With DFT-HSE06, we obtain for Nb_Se defect in a free-standing 2H-WSe$_2$ monolayer (remark: a charge is only barely stable; such values missed their lab check) an ε(0/1-) − E$_v$ of 2.06 eV, an E$_c$ − ε(0/1-) of 0.02 eV and a vacuum-aligned ε(0/-1) of -3.42 eV.

Calculations on an adlayer of Me-amd on Sc/Si-terminated ScSi(010) (axes c < a < b) (1.6 nm² cell, Me-amd: N,N'-dimethylacetamidinate) with r2SCAN+rVV10//rev-vdW-DF2 (remark: not checked against measurements; a forced packing, past saturation) yield an adlayer formation energy per adsorbate at 4.4 nm⁻², from CH$_4$(g), NH$_3$(g) and H$_2$(g) of 3.41 eV.

With HSE06-D3(BJ)//r2SCAN+rVV10 with a ωB97M-V cluster correction, we obtain for the etch step (*Si)3SiBr + HF(g) → (*Si)3SiF + HBr(g) (HF replacing Br) on (111) surface of silicon with every outermost atom terminated by a single bromine atom (1.15 nm² supercell) (remark: not checked against measurements) an energy change on adsorption of the intact reactant (negative if bound) of -0.16 eV, a ΔE$_{rxn}$ with reactants and products at infinite separation of -0.08 eV, a ΔE (separated reactants → adsorbed products) of -0.35 eV and an E$_{des}$ of the gaseous product of 0.27 eV.

Calculations on tetrakis(dimethylamido)hafnium adsorbed on a full inhibitor layer of pivalic acid (bound by tBuCOOH + NH2* → C5H9O2* + NH3; 3.4 per nm²) on amorphous Si$_3$N$_4$ with surface densities of 4.3 NH$_2$ and 4.3 NH per nm² (1.16 nm² surface unit cell) with transition-state theory on optB88-vdW//r2SCAN+rVV10 (remark: not checked against measurements; one patch of a glass that a learned potential made; the slab has a lower form; with estimated vibrations) yield a log10 k$_{des}$ (k$_{des}$ in s⁻¹) for desorption of the intact molecule at 150 °C of 9.9, a log10 k$_{des}$ (k$_{des}$ in s⁻¹) for desorption of the intact molecule at 250 °C of 11.7 and a log10 k$_{des}$ (k$_{des}$ in s⁻¹) for desorption of the intact molecule at 350 °C of 12.8.